Within HSE06, a thin (100)-oriented layer of Ca$_2$MgPt$_2$ (thickness ≈ 9 Å, Sr substituted for the outermost Ca) is found to have a workfunction of 2.86 eV.
The (10-10) surface of MnPtF6 (space group R-3) (6.0 Å film) was studied in r2SCAN+rVV10 (remark: not the ground state; doubtful: it includes the strain energy of another functional's geometry), where its surface energy σ equals 0.58 J m⁻².
Within HSE03, the (1 0 0) face of tetragonal BaMgPtGe$_2$ (space group I-4m2) (6.6-Å-thick slab) is found to have an average DOS within approximately ±0.2 eV of the Fermi level of 0.493 states/eV per atom.
Within PBEsol, a neutral missing La atom (14-fold site) in orthorhombic La$_3$Cu$_4$P$_4$ (space group Immm) (33-atom supercell, referenced to the pure elements) is found to have a defect formation energy of 3.42 eV.